Computed values

GeSe2 [R-3m] by rev-vdW-DF2 (remark: without LO-TO splitting) → highest phonon wavenumber at q = 0 (without LO–TO splitting) 252 1/cm
PdAu2InSb2 [P-4m2] by r²SCAN-L → density of electronic states g(E) within roughly 0.2 eV on either side of the Fermi level 0.502 states/eV per atom
MnAlTe [F-43m] by hybrid DFT (HSE06) (remark: not the ground state) → density of electronic states g(E) within roughly 0.2 eV on either side of the Fermi level 0.657 states/eV per atom, spin polarization ratio near the Fermi energy -23.69 %, largest single-site spin moment (m_max) 4.598 μ_B
HfZrTiS6 [Cm] by r²SCAN+D3(BJ) → frequency of the lowest Γ-point optical mode (negative values denote imaginary frequencies) 45.01 1/cm
ordered Sn0.0625Ge0.75Si0.1875 [P3m1] by HISS → calculated lowest direct bandgap 0.465 eV
Ti4PdAg [Cmmm] by MACE-MPA-0 (machine-learned potential) → frequency of the lowest Γ-point optical mode (negative values denote imaginary frequencies) 94.99 1/cm
Cs3Au2Cl2Br3 [I4/mmm] by DFT (r2SCAN) → average electron effective mass 0.37 mₑ
ordered Cd0.4Hg0.6S0.6Se0.4 [Imm2], +2.4% biaxial strain parallel to (001), zero out-of-plane strain by Stillinger-Weber (force field) (remark: without LO-TO splitting) → highest phonon wavenumber at q = 0 (without LO–TO splitting) 342 1/cm
LaIn2Al2 [I4/mmm] by PET-MAD-S 1.6 (machine-learned potential) → formation energy -0.35 eV per atom
Ca2Pt2Sn [Immm] by DFT-PBEsol → volume 22.1 Å³/atom
MgLaCuGa [F-43m] by rVV10 → formation energy -0.34 eV per atom
BaB2PbO6 [R-3], +2% biaxial strain in the (10-10) plane by DFT (r2SCAN) (remark: without LO-TO splitting) → highest phonon wavenumber at q = 0 (without LO–TO splitting) 1205 1/cm
H3F2 [P1], external pressure of 6 GPa by vdW-DF-cx → volume 7.6 Å³/atom
Zr2TaB6 [P6/mmm] by SevenNet-0 (machine-learned potential) (remark: without LO-TO splitting) → highest phonon wavenumber at q = 0 (without LO–TO splitting) 781 1/cm
bismuth(III) bromide (BiBr3) [C2/m] by evGW0@r²SCAN → calculated E_gap 4.21 eV
Hf4CN3 [P4/mmm] by mBEEF → density of electronic states g(E) within roughly 0.2 eV on either side of the Fermi level 0.256 states/eV per atom